Within r²SCAN, GdYAg2O4 (P-3m1, trigonal) is found to have an energy offset ΔE to the next same-spin valence band of 0.00 eV. CaNiPt3O8 (R-3m, rhombohedral) was studied in r²SCAN+U, where its energy offset ΔE to the next same-spin valence band equals 0.00 eV. Within r²SCAN+U, CaCoF5 (C2/c) is found to have an energy offset ΔE to the next same-spin valence band of 0.00 eV. Rb3BiNp2Te6 (C2/m, monoclinic) was studied in r²SCAN+rVV10, where its energy offset ΔE to the next same-spin valence band equals 0.05 eV.